According to PBEsol on r²SCAN geometries, Ir-site Ag in iridium monosilicide (space group Pnma) (chemical potentials bounded by the elemental phases or spontaneous vacancy formation, competing compounds not considered) (remark: not checked against measurements) has a solution energy (Ir-rich, Ag from bulk Ag) of 1.36 eV and a solution energy (Si-rich, Ag from bulk Ag) of -0.10 eV.

According to r²SCAN+rVV10 on rescaled r²SCAN geometries, B at a vacancy trap on the O sublattice of ruthenium dioxide (space group P4_2/mnm) (CN = 4 (O) around B, vacancy formation counted, B ref. α-rhombohedral B, removed O ref. pure element) (remark: not checked against measurements; run without spin, though r2SCAN would give the crystal moments) has a solution energy (without zero-point energy) of 2.00 eV.

According to r2SCAN, Mg in an interstitial position in Ti2AlN (space group P6_3/mmc) (remark: not checked against measurements; it pushes an atom of Al off its site) has a solution energy (against bulk Mg) of 3.25 eV.

At the RPBE on rescaled r²SCAN geometries level, C trapped at a vacancy of Ru in RuTi (space group Pm-3m) (C next to 1 Ru and 4 Ti, including the vacancy's formation, C taken from diamond, removed Ru referred to the pure element) (remark: not checked against measurements) shows a solution energy (without zero-point energy) of 2.89 eV.